Simulation summary

At the TASK level, Li2SrPbBi2 [P-3m1] shows an electron effective mass of 0.12 m0.

At the DFT-r2SCAN level, RbAlTe2 [I4/mcm] shows an electron effective mass of 0.38 m0.

At the optB86b-vdW level, trizinc divanadate [P-1] shows an electron effective mass of 2.36 m0.

According to r2SCAN+D3(BJ)-ATM, K2MgGeS4 [I-42m] has an electron effective mass of 0.71 m0.